Computed values

## S-doped Σ7(0001) Ru twist boundary (spacious substitutional site)
LDA (CP2K, on a learned potential's structure) results
area-specific resistance (ASR): 0.5489 fΩ m²

## Σ17(410) molybdenum grain boundary with carbon segregated to interstitial site 1
LDA (CP2K, unrelaxed, basis: double-ζ polarised) results
area-specific resistance (ASR): 0.7708 fΩ m²